Simulation summary

HfZrNb2O8 (space group Pm) was studied in WC, where its formation energy equals -3.1 eV per atom.
Within RPBE, a neutral interstitial Li atom (Li(i)) in chalcopyrite copper gallium ditelluride (32-atom supercell, referenced to the pure elements) (remark: doubtful: it includes the strain energy of another functional's geometry) is found to have a formation energy of 0.1 eV.
A sheet of MoW2S6 was studied in PBE+rVV10L, where its electron affinity equals 4.2 eV.
A sheet of BiSbSeTe2 (space group P2/m) (1 ML) was studied in HSE06, where its theoretical smallest direct gap equals 1.385 eV.
The (001) surface of rock-salt lead(II) selenide (space group Fm-3m) (15.3 Å thin film) was studied in HSE06@PBE, where its electron affinity equals 3.7 eV. In the lab, PbSe (Fm-3m) shows an electron affinity of 4.2 eV.
Within PBEsol, V6GaSi (space group Pm-3) is found to have a lattice constant a of 4.702 Å.
Within HSE06, O substituting for F in LiF2H (space group R-3m) (1 in 16) is found to have a theoretical widest gap near the Fermi level of 6.172 eV, a theoretical gap between filled and empty levels of 2.076 eV, a net spin moment of the cell of 1 μB and a largest spin moment on one atom of 0.763 μB.
hafnium(IV) telluride (space group P-3m1) was studied in PBE+D3(BJ), where its volume equals 29 Å³ per atom.